{"compound": "MnB4", "space_group": "Pnnm, #58", "system": "(010) face, 10.7 Å film", "method": "PET-OMat-S (machine-learned potential)", "surface energy per unit area [J/m^2]": 3.71}
{"compound": "Ti3Ir4In", "space_group": "P4/mmm, #123", "method": "r2SCAN+SOC", "density of states within about 0.4 eV of the Fermi energy [states/eV per atom]": 0.592}
{"compound": "BeCN2", "space_group": "I-4m2", "system": "(100) surface, 11.8 Å film", "method": "PBEsol", "theoretical min. direct gap [eV]": 4.027}
{"compound": "Sc3Cu4Sn2", "space_group": "P31m, #157", "system": "Cu-site Fe (9-fold site), 1 in 12", "method": "PBEsol", "substitution energy E_sub [eV]": 1.06}
{"compound": "LaYS3", "space_group": "P21/m, #11", "system": "(010) face, 11.9 Å film", "method": "r2SCAN+SOC", "ionization potential [eV]": 5.51}
{"compound": "PtGeS", "space_group": "Pca21, #29", "method": "rMS-RPBEl", "remark": "doubtful: it includes the strain energy of another functional's geometry", "E_form [eV/atom]": -0.53}
{"compound": "Pt3S2Te3Se", "system": "sheet", "method": "AM05", "remark": "doubtful", "ionization potential [eV]": 5.00}
{"compound": "Ba4Cu2Au", "space_group": "C2/m, #12", "method": "PET-OMat-S (machine-learned potential)", "θD from elastic constants [K]": 117.2}